ZnTi2N MAX phase by SG4 → density of states within about 0.4 eV of the Fermi level 0.553 states/eV per atom
In4Al3GaN2As6 [Cm] by r²SCAN → density of states within about 0.4 eV of the Fermi level 0.048 states/eV per atom, energy of mixing from In2Al2NAs3 and In2Ga2NAs3 in the Pmm2 structure 0.658 meV/atom
Sc4Cu2GaAl [R-3m], neutral Sc vacancy (14-fold site), 32-atom cell by HSE06 → density of states within about 0.4 eV of the Fermi level 0.461 states/eV per atom
Ba2CuZn3Sn4 [P-4m2], neutral He interstitial, 30-atom cell by r²SCAN → density of states within about 0.4 eV of the Fermi level 0.302 states/eV per atom
tetragonal CuNiNb6 [I4/mmm, No. 139], neutral nickel vacancy, 32-atom host supercell by GGA-PBEsol → density of states within about 0.4 eV of the Fermi level 0.972 states/eV per atom
tetragonal MgSrBa2O [P4/mmm, No. 123] by HSE03 → density of states within about 0.4 eV of the Fermi level 0.697 states/eV per atom
beta-AuTi3 [Pm-3n, No. 223], molybdenum replacing gold, 12.5% Mo substitution by HSE06 → density of states within about 0.4 eV of the Fermi level 0.789 states/eV per atom
orthorhombic As4Se3O4 [Amm2, No. 38] by GGA-PBEsol → density of states within about 0.4 eV of the Fermi level 0.102 states/eV per atom
tetragonal Cu4SrAs2 [P42/mnm, No. 136], zinc replacing copper, substituted fraction x = 1/16 by r2SCAN+D3(BJ) → density of states within about 0.4 eV of the Fermi level 0.231 states/eV per atom
tetragonal Al4Zn3PdCa2 [P-4m2, No. 115], neutral calcium vacancy, 30-atom host supercell by r²SCAN (remark: doubtful) → density of states within about 0.4 eV of the Fermi level 0.461 states/eV per atom
hexagonal CuAuPt2 [P63/mmc, No. 194], zinc replacing copper, 25% Zn substitution by SG4 → density of states within about 0.4 eV of the Fermi level 0.575 states/eV per atom
tetragonal ordered PtCoSi0.5Ge0.5 [P4mm, No. 99], nickel replacing cobalt, 25% Ni substitution by TASK → density of states within about 0.4 eV of the Fermi level 0.639 states/eV per atom, spin polarisation near the Fermi level -17.86 %
Mg5Ag6Al [C2/m], neutral Mg vacancy (site 1 of 3), 24-atom cell by r²SCAN → density of states within about 0.4 eV of the Fermi level 0.259 states/eV per atom
triclinic ordered NbW0.5Mo0.5Se4 [P1, No. 1], neutral niobium vacancy (site 1 of 2), 24-atom host supercell by rVV10 → density of states within about 0.4 eV of the Fermi level 0.493 states/eV per atom
CaRhAl11 [P-1] by r2SCAN-L → density of states within about 0.4 eV of the Fermi level 0.369 states/eV per atom
A15 PtV3 [Pm-3n, No. 223], tin replacing platinum, substituted fraction x = 1/8 by r²SCAN → density of states within about 0.4 eV of the Fermi level 1.067 states/eV per atom